Simulation summary

We ran DD-RSH-CAM on an Ag$_\text{i}$ center in hexagonal BN and found that its shortest Ag–N separation, defect charge +1 is 2.28 angstrom, its shortest Ag–B separation, defect charge 0 is 2.18 angstrom and its shortest Ag–B separation, defect charge -1 is 2.25 angstrom.